Calculations on a Zn atom (bonded to 4 O at 1.92 to 2.02 Å) in amorphous InGaZnO4 quenched at 270 K/ps (pristine structure from quench run 8) with r2SCAN with semicore states (remark: such values missed their lab check; a learned potential made the glass) yield a quadrupole coupling C_Q of ⁶⁷Zn of 17.0 MHz.
Calculations on a Zn atom (bonded to 4 O at 1.90 to 2.03 Å) (the higher in coupling of 2 such) in a-InGaZnO (In:Ga:Zn = 1:1:2) (pristine structure from quench run 1) with LAK on r2SCAN geometries (remark: such values missed their lab check; a learned potential made the glass) yield a quadrupole coupling C_Q of ⁶⁷Zn of 20.1 MHz.
Calculations on a Zn atom (bonded to 4 O; 2.60 Å from the defect) at interstitial H (charge -1; as H on metal; nearest metals Zn at 1.7 Å, Zn at 1.7 Å, Zn at 2.6 Å, Zn at 2.6 Å and Zn at 2.7 Å) in a-In-Zn-O (cation ratio In:Zn = 1:3) with r2SCAN (remark: such values missed their lab check; a learned potential made the glass; usually not the lowest form at this charge; the sign means little, as η is near 1) yield a quadrupole coupling C_Q of ⁶⁷Zn of 18.9 MHz and a field-gradient asymmetry η of 0.96.
With LAK on r2SCAN geometries, we obtain for a Zn atom (bonded to 4 O; 3.76 Å from the defect) at an O vacancy holding one H (charge -1; as H on metal; the missing O was bonded to 3 In and 1 Zn; nearest metals In at 1.7 Å, In at 2.3 Å, In at 2.5 Å, In at 2.5 Å and Zn at 3.5 Å) in a-In-Zn-O (cation ratio In:Zn = 1:1) (remark: such values missed their lab check; a learned potential made the glass; it may ionize in a larger cell; metals trap two of the electrons, and in HSE06 such forms are almost never as stable as charge +1) a quadrupole coupling C_Q of ⁶⁷Zn of 26.1 MHz.
With LAK on r2SCAN geometries, we obtain for a Zn atom (bonded to 4 O; 2.92 Å from the defect) at an O vacancy (charge +2; the missing O was bonded to 1 In and 2 Zn; nearest metals In at 2.3 Å, Zn at 2.6 Å, Zn at 2.9 Å, Zn at 2.9 Å and Zn at 3.1 Å) in amorphous In-Ga-Zn oxide (In:Ga:Zn = 1:3:6) (remark: such values missed their lab check; a learned potential made the glass) a quadrupole coupling C_Q of ⁶⁷Zn of -21.2 MHz.
Calculations on a Zn atom (bonded to 4 O at 1.90 to 2.17 Å) in amorphous In-Ga-Zn oxide (In:Ga:Zn = 1:3:2) (defect-free, quenched sample 7) with LAK on r2SCAN geometries (remark: such values missed their lab check; a learned potential made the glass) yield a quadrupole coupling C_Q of ⁶⁷Zn of -28.7 MHz.
With HSE06 on r2SCAN geometries, we obtain for a Zn atom (bonded to 5 O; 3.75 Å from the defect) at an O vacancy holding two H (charge +2; as one H on metal and a hydroxyl; the missing O was bonded to 2 Ga and 1 Zn; nearest metals Ga at 1.8 Å, Zn at 1.9 Å, Ga at 2.0 Å, Ga at 3.2 Å and Ga at 3.4 Å) in a-InGaZnO (In:Ga:Zn = 1:1:4) (remark: such values missed their lab check; a learned potential made the glass) a quadrupole coupling C_Q of ⁶⁷Zn of 16.0 MHz.
Calculations on a Zn atom (bonded to 4 O at 1.89 to 2.02 Å) in a-InGaZnO (In:Ga:Zn = 4:2:3) (pristine structure from quench run 6) with LAK on r2SCAN geometries (remark: such values missed their lab check; a learned potential made the glass) yield a quadrupole coupling C_Q of ⁶⁷Zn of -12.9 MHz.
With r2SCAN with semicore states, we obtain for a Zn atom (bonded to 4 O at 1.96 to 2.06 Å) in a-InGaZnO (In:Ga:Zn = 1:2:1) (pristine structure from quench run 2) (remark: such values missed their lab check; a learned potential made the glass) a quadrupole coupling C_Q of ⁶⁷Zn of 18.1 MHz.
With LAK on r2SCAN geometries, we obtain for a Zn atom (bonded to 4 O; 3.99 Å from the defect) at an O vacancy holding one H (charge +1; as H on metal; the missing O was bonded to 4 In; nearest metals In at 1.9 Å, In at 2.3 Å, In at 2.3 Å, In at 2.4 Å and In at 3.8 Å) in a-InGaZnO (In:Ga:Zn = 5:1:6) (remark: such values missed their lab check; a learned potential made the glass) a quadrupole coupling C_Q of ⁶⁷Zn of -14.7 MHz.
With r2SCAN, we obtain for a Zn atom (bonded to 4 O; 3.96 Å from the defect) at an O vacancy holding one H (charge -1; as H on metal; the missing O was bonded to 4 Zn; nearest metals Zn at 1.8 Å, Zn at 1.9 Å, Zn at 2.2 Å, Zn at 2.8 Å and Zn at 3.4 Å) in a-In-Zn-O (cation ratio In:Zn = 1:5) (remark: such values missed their lab check; a learned potential made the glass; it may ionize in a larger cell; metals trap two of the electrons, and in HSE06 such forms are almost never as stable as charge +1) a quadrupole coupling C_Q of ⁶⁷Zn of -22.4 MHz and a field-gradient asymmetry η of 0.76.
With HSE06 on r2SCAN geometries, we obtain for a Zn atom (bonded to 4 O; 2.50 Å from the defect) at interstitial H (charge -1; as a hydroxyl; nearest metals Ga at 2.4 Å, Zn at 2.5 Å, Zn at 2.5 Å, Zn at 2.6 Å and Zn at 3.0 Å) in a-Ga-Zn-O (cation ratio Ga:Zn = 1:2) (remark: such values missed their lab check; a learned potential made the glass; it may ionize in a larger cell; metals trap two of the electrons, and in HSE06 such forms are almost never as stable as charge +1) a quadrupole coupling C_Q of ⁶⁷Zn of 20.1 MHz.
With HSE06 on r2SCAN geometries, we obtain for a Zn atom (bonded to 4 O; 3.64 Å from the defect) at an O vacancy holding two H (charge 0; as two H on metals; the missing O was bonded to 4 In; nearest metals In at 1.9 Å, In at 2.2 Å, In at 2.4 Å, In at 2.4 Å and Ga at 3.4 Å) in amorphous In-Ga-Zn oxide (In:Ga:Zn = 3:1:2) (remark: such values missed their lab check; a learned potential made the glass) a quadrupole coupling C_Q of ⁶⁷Zn of 26.2 MHz.
With r2SCAN with semicore states, we obtain for a Zn atom (bonded to 5 O at 2.00 to 2.15 Å) in a-Ga-Zn-O (cation ratio Ga:Zn = 2:1) (pristine structure from quench run 1) (remark: such values missed their lab check; a learned potential made the glass) a quadrupole coupling C_Q of ⁶⁷Zn of 16.7 MHz.
Calculations on a Zn atom (bonded to 4 O at 1.91 to 2.00 Å) in a-Ga-Zn-O (cation ratio Ga:Zn = 1:1) (pristine structure from quench run 1) with r2SCAN with semicore states (remark: such values missed their lab check; a learned potential made the glass) yield a quadrupole coupling C_Q of ⁶⁷Zn of 6.2 MHz.